Q: What does DFT (r2SCAN) give for Bi on the Se site (site 1 of 3) in TaW3Se6Te2 in Pmm2 (doped with 8.33% bismuth)?
A: The average DOS within approximately ±0.4 eV of the Fermi level is 0.410 states/eV per atom.

Q: What does mTASK give for La5Ag2Sn in I4/mcm?
A: The average DOS within approximately ±0.4 eV of the Fermi level is 0.909 states/eV per atom.

Task: estimate the TASK result for Ge2BiNbO6 in P1.
Answer: calculated band gap E_g 2.70 eV

Task: estimate the optB86b-vdW result for the (001) facet of ZrNiSi in I4/mmm (19.4 Å thick layer) (remark: doubtful: it includes the strain energy of another functional's geometry).
Answer: E_surf 2.06 J/m^2

Q: What does DFT (PBEsol) give for the (100) facet of FrCuF3 in I4/mcm (6.6 Å thick layer)?
A: The E_surf is 0.19 J/m^2.

Task: estimate the DFT (r2SCAN) result for I on the S site in Cd5STe4 in I-4m2 (substitution level 1/5).
Answer: length of lattice vector a 4.594 Å, c-axis lattice parameter 32.11 Å, ⟨d⟩ from the doped site to its 4 NNs 3.125 Å and relative change in volume per atom 2.569 %

Q: What does v2-sregTM give for the (110) facet of SrMg2Bi2 in C2/m (9.0 Å thick layer)?
A: The calculated band gap E_g is 0.89 eV.

Task: estimate the HISS+SOC result for TiPdGe in P-62m.
Answer: average DOS within approximately ±0.4 eV of the Fermi level 0.302 states/eV per atom

Q: What does DFT (r2SCAN) give for the (11-20) facet of BaRhO6I in P312 (5.2 Å thick layer)?
A: The valence band maximum below the vacuum level is 5.68 eV.

Q: What does DFT (r2SCAN) give for Th2NBiO in I-4m2?
A: The bulk modulus B_0 is 100 GPa.

Q: What does vdW-DF-cx give for a neutral Ti antisite on the Au site in TiPtAu in I4mm (27-atom supercell, referenced to the pure elements) (remark: doubtful: it includes the strain energy of another functional's geometry)?
A: The formation energy E_f is 0.97 eV.

Q: What does DFT (r2SCAN) give for Ti5Ta5W2 in C2/m?
A: The length of lattice vector a is 13.77 Å, the unit-cell edge length b is 4.579 Å and the c-axis lattice parameter is 7.952 Å.

Task: estimate the rev-vdW-DF2 result for the (001) facet of Nb6Mo5Ru in Immm (6.8 Å thick layer) (remark: doubtful: it includes the strain energy of another functional's geometry).
Answer: E_surf 3.15 J/m^2

Q: What does DFT-LDA give for the (100) facet of Ni3Al2 in Fdd2 (4.2 Å thick layer)?
A: The average DOS within approximately ±0.2 eV of the Fermi level is 0.908 states/eV per atom.

Q: What does DFT (PBEsol) give for ZnHg5Te6 in P31m?
A: The ΔH_mix relative to ZnTe (P63mc) and HgTe (P63mc) is 4.059 meV per atom.

Q: What does SCAN+rVV10 give for the (110) facet of KTaN2 in I-42d (6.1 Å thick layer) (remark: doubtful: it includes the strain energy of another functional's geometry)?
A: The E_surf is 1.93 J/m^2.